harmonic transition-state theory on RPBE//rev-vdW-DF2 run on the reaction SiBrN(CH3)2* → N(CH3)2* + SiBr* on Si-terminated tetragonal MoSi2(112) (remark: the surface itself rearranges) finished: log10 kb (s⁻¹ per site, unit coverages) at 300 °C = 8.7
harmonic transition-state theory on r2SCAN+rVV10//rev-vdW-DF2 run on SiH₄* → SiH₃* + H* on Mo(110) precovered with 10.7 O/nm², 1.12 nm² cell (remark: the same calculation in rev-vdW-DF2 missed its lab check on clean surfaces' barriers; the layer rearranges into a lower form than its reference; the layer rearranges into a higher form than its reference, and a lower one may exist; an adsorbed state may be short-lived; the layer has a lower arrangement that the search missed) finished: log10 kb (s⁻¹ per site, unit coverages) at 300 °C = -2.3